Simulation summary

Q: What does r²SCAN give for CsBrF [P4/mmm, no. 123]?
A: The optical transmission window width above the lowest-energy plasmon is 4.43 eV, the energy width of the hyperbolic regime is 3.30 eV, the C* is 1, the CIE 1976 lightness (L*) is 66, the CIELAB red–green component is 0.00 and the yellowness (b*) is 1.

Q: What does r²SCAN give for the barium calcium germanide BaCaGe [Pnma, no. 62]?
A: The high-frequency dielectric constant ε<sub>∞</sub> is 14.26, the minimum optical phonon frequency at q = 0 is 50 cm-1 and the highest optical phonon frequency for q → 0 including the nonanalytic term is 193 cm-1.

Q: What does r²SCAN give for intermetallic Hf<sub>5</sub>GaSn<sub>3</sub> [P6<sub>3</sub>/mcm, no. 193]?
A: The D<sub>calc</sub> is 11.77 g/cm³, the energy above the lowest-energy combination of other phases is -57 meV/atom, the atomization energy per atom is 5.47 eV atom⁻¹ and the N(E<sub>F</sub>) is 0.53 per eV per atom.

Task: estimate the r²SCAN result for the thallium tantalum fluoride TlTaF<sub>6</sub> [R-3, no. 148].
Answer: D<sub>calc</sub> 6.35 g/cm³